amorphous SiCN:H dielectric whose H atomic fraction is 39% (represented by Si36N22C28H54), reaction Si-CH3 + HF → Si-F + CH4 of one molecule with one Si-CH3 bond, at a typical Si–C linkage of 1.86 Å, target Si bonded to 3 N and 1 C, leaving C to 3 H and 1 Si, with Si–C–X angles of 109°, 112° and 113°; transition-state theory on r²SCAN+rVV10 (remark: not checked against measurements; the glass is a bond-switching model; no tunnelling or back reaction); log10 of the pre-exponential factor in s⁻¹ at 900 °C, including the zero-point contribution 13.2
amorphous Si28B6P4O75 (BPSG, 3 B : 2 P : 14 Si), reaction P=O + H2O → P(OH)-OH of one molecule with one P=O bond, one site chosen for a low-lying TS, bond length 1.45 Å, attacked P neighbors: 4 O, double-bond O neighbors: 1 P; transition-state theory on r²SCAN+rVV10 (remark: not checked against measurements; the glass is a bond-switching model; other bonds change too; the highest of 2 saddles; includes the molecule's move from another atom, where it may react more easily; rough, as the saddle's unstable mode wasn't resolved; a higher saddle may lie on the way; no tunnelling or back reaction); log10 of the pre-exponential factor in s⁻¹ at 25 °C, including the zero-point contribution 12.6; log10 of the first-order rate constant in s⁻¹ at 400 °C for a molecule adjacent to the bond 7.8; log10 of the pre-exponential factor in s⁻¹ at 400 °C, including the zero-point contribution 12.7; log10 of the first-order rate constant in s⁻¹ at 900 °C for a molecule adjacent to the bond 10.0; log10 of the pre-exponential factor in s⁻¹ at 900 °C, including the zero-point contribution 12.8